DFT results

crystal; system; theory; remark; C_Q(⁶⁷Zn) [MHz]
amorphous InGaZnO4 (cooled at 3 K/ps); "Zn atom (bonded to 4 O and 1 H; to 4 O without the defect; 1.78 Å from the defect) at interstitial H (charge -1; as H on metal; nearest metals Ga at 1.7 Å, Zn at 1.8 Å, Ga at 2.5 Å, In at 2.9 Å and In at 3.2 Å)"; LAK on r2SCAN geometries; "such values missed their lab check; a learned potential made the glass; usually not the lowest form at this charge"; 23.5